Calculated properties

| Compound | System | Functional | Remark | Result |
|---|---|---|---|---|
| non-crystalline In–Ga–Zn oxide with [In]:[Ga]:[Zn] = 1:3:2 | O atom (bonded to 1 In, 2 Ga and 1 Zn; 2.87 Å from the defect) at an O vacancy holding one H (charge -1; as H on metal; the missing O was bonded to 3 Ga and 1 Zn; nearest metals Ga at 2.0 Å, Ga at 2.2 Å, Ga at 2.4 Å, Zn at 2.4 Å and Ga at 3.0 Å) | DFT-r2SCAN | such values missed their lab check; a learned potential made the glass; it may ionize in a larger cell; metals trap two of the electrons, and in HSE06 such forms are almost never as stable as charge +1; includes a lasting rearrangement of the glass | ¹⁷O C_Q 3.25 MHz; electric field gradient asymmetry parameter 0.88 |
| amorphous InGaZnO4 of low density (4.75 g/cm³) | O atom (bonded to 1 In, 1 Ga and 1 Zn; 3.74 Å from the defect) at an O vacancy holding one H (charge -1; as H on metal; the missing O was bonded to 1 In and 2 Ga; nearest metals Ga at 1.6 Å, Ga at 1.8 Å, In at 2.3 Å, Zn at 3.2 Å and Zn at 3.2 Å) | LAK on r²SCAN geometries | such values missed their lab check; a learned potential made the glass; metals trap two of the electrons, and in HSE06 such forms are almost never as stable as charge +1 | ¹⁷O C_Q 4.42 MHz |